wurtzite GaN containing 4.17 at.% erbium relative to total cations, zero stress, one Ga46Er2N48 special quasirandom structure (SQS), single-domain by GGA-PBEsol (remark: not checked against measurements) => elastic constant C11 325 GPa, elastic constant C12 127 GPa, elastic constant C13 99 GPa, elastic constant C33 350 GPa, elastic constant C44 86 GPa
wurtzite AlN co-doped with Sr (8.33% of cation sites) and Hf (8.33% of cation sites), zero stress, one Al40Sr4Hf4N48 special quasirandom structure (SQS), single-domain by r2SCAN+rVV10 (remark: not checked against measurements) => elastic constant C11 317 GPa, elastic constant C12 135 GPa, elastic constant C13 113 GPa, elastic constant C33 296 GPa, elastic constant C44 95 GPa
polar orthorhombic HfO2 (space group Pca2_1) with 12.5% of the cations replaced by Sc and 12.5% by Ta, zero stress, single Hf24Sc4Ta4O64 SQS, single domain, axis 1 ∥ long axis, axis 3 ∥ P (fluorite reference) by HSE (remark: not checked against measurements) => elastic constant C11 344 GPa, elastic constant C22 411 GPa, elastic constant C33 404 GPa, elastic constant C23 127 GPa, elastic constant C13 91 GPa, elastic constant C12 129 GPa
wurtzite AlN with Dy on 33.3% of the cation sites, stress-free, one quasi-random Al32Dy16N48 cell, single domain by r2SCAN+rVV10 (remark: not checked against measurements) => elastic constant C11 256 GPa, elastic constant C12 132 GPa, elastic constant C13 123 GPa, elastic constant C33 235 GPa, elastic constant C44 74 GPa
polar orthorhombic (Pca21) ZrO2 with Ga on 6.25% of the cation sites and compensating vacancies on 1.56% of the O sites, (111)-oriented film, ε = +2% (biaxial), one Zr30Ga2O63 special quasirandom structure, monodomain, x1 along the long cell axis, x3 along P referenced to fluorite by DFT-LDA (remark: not checked against measurements) => elastic constant C11 300 GPa, elastic constant C22 362 GPa, elastic constant C33 378 GPa, elastic constant C23 124 GPa, elastic constant C13 96 GPa, elastic constant C12 116 GPa
wurtzite AlN co-doped with Sr (25% of cation sites) and Zr (25% of cation sites), zero stress, one Al24Sr12Zr12N48 special quasirandom structure (SQS), single-domain by DFT-LDA (remark: not checked against measurements) => elastic constant C11 204 GPa, elastic constant C12 119 GPa, elastic constant C13 99 GPa, elastic constant C33 145 GPa, elastic constant C44 63 GPa
polar orthorhombic (Pca21) HfO2 with Er on 18.8% of the cation sites and compensating vacancies on 4.69% of the O sites, zero stress, single Hf26Er6O61 SQS, single domain, axis 1 ∥ long axis, axis 3 ∥ P (fluorite reference) by GGA-PBEsol (remark: not checked against measurements; the polar phase is strongly distorted) => elastic constant C11 321 GPa, elastic constant C22 392 GPa, elastic constant C33 393 GPa, elastic constant C23 131 GPa, elastic constant C13 110 GPa, elastic constant C12 117 GPa
wurtzite Al0.75Sc0.25N containing 16.7 at.% gallium relative to total cations, zero stress, one Al28Sc12Ga8N48 special quasirandom structure (SQS), single-domain by r2SCAN+rVV10 (remark: not checked against measurements) => elastic constant C11 325 GPa, elastic constant C12 147 GPa, elastic constant C13 127 GPa, elastic constant C33 260 GPa, elastic constant C44 100 GPa
polar orthorhombic (Pca21) ZrO2 with Dy on 18.8% of the cation sites and compensating vacancies on 4.69% of the O sites, zero stress, single Zr26Dy6O61 SQS, single domain, axis 1 ∥ long axis, axis 3 ∥ P (fluorite reference) by r2SCAN+rVV10 (remark: not checked against measurements; the polar phase is strongly distorted; a more distorted form of the stress-free polar phase is lower) => elastic constant C11 310 GPa, elastic constant C22 377 GPa, elastic constant C33 375 GPa, elastic constant C23 132 GPa, elastic constant C13 102 GPa, elastic constant C12 128 GPa
wurtzite GaN with Sc on 16.7% of the cation sites, (0001) film at -1% biaxial strain, one quasi-random Ga40Sc8N48 cell, single domain by r²SCAN (remark: not checked against measurements) => elastic constant C11 329 GPa, elastic constant C12 147 GPa, elastic constant C13 116 GPa, elastic constant C33 331 GPa, elastic constant C44 82 GPa
polar orthorhombic (Pca21) HfO2 with La on 6.25% of the cation sites and Ta on 6.25% of the cation sites, (001) film at 0% biaxial strain, one quasi-random Hf28La2Ta2O64 cell, single domain, axis 1 the long one and 3 along the polarization as counted from fluorite by r2SCAN+rVV10 (remark: not checked against measurements) => elastic constant C11 372 GPa, elastic constant C22 401 GPa, elastic constant C33 382 GPa, elastic constant C23 136 GPa, elastic constant C13 113 GPa, elastic constant C12 149 GPa
wurtzite GaN with La on 8.33% of the cation sites, (0001) film at -2% biaxial strain, one quasi-random Ga44La4N48 cell, single domain by DFT-LDA (remark: not checked against measurements) => elastic constant C11 328 GPa, elastic constant C12 160 GPa, elastic constant C13 121 GPa, elastic constant C33 367 GPa, elastic constant C44 73 GPa
wurtzite Ga0.75Sc0.25N containing 16.7 at.% lutetium relative to total cations, zero stress, one Ga28Sc12Lu8N48 special quasirandom structure (SQS), single-domain by DFT-LDA (remark: not checked against measurements) => elastic constant C11 262 GPa, elastic constant C12 147 GPa, elastic constant C13 130 GPa, elastic constant C33 182 GPa, elastic constant C44 74 GPa
wurtzite GaN co-doped with Mg (16.7% of cation sites) and Ti (16.7% of cation sites), zero stress, one Ga32Mg8Ti8N48 special quasirandom structure (SQS), single-domain by GGA-PBEsol (remark: not checked against measurements) => elastic constant C11 286 GPa, elastic constant C12 127 GPa, elastic constant C13 106 GPa, elastic constant C33 274 GPa, elastic constant C44 75 GPa
wurtzite AlN containing 16.7 at.% indium relative to total cations, (0001) film, εxx = εyy = +2%, single SQS cell (Al40In8N48), single ferroelectric domain by r²SCAN (remark: not checked against measurements) => elastic constant C11 330 GPa, elastic constant C12 105 GPa, elastic constant C13 100 GPa, elastic constant C33 310 GPa, elastic constant C44 110 GPa
polar orthorhombic ZrO2 (space group Pca2_1) with 3.12% of the cations replaced by Sr and 3.12% by Mo, zero stress, single Zr30SrMoO64 SQS, single domain, axis 1 ∥ long axis, axis 3 ∥ P (fluorite reference) by r2SCAN+rVV10 (remark: not checked against measurements) => elastic constant C11 318 GPa, elastic constant C22 363 GPa, elastic constant C33 348 GPa, elastic constant C23 118 GPa, elastic constant C13 91 GPa, elastic constant C12 122 GPa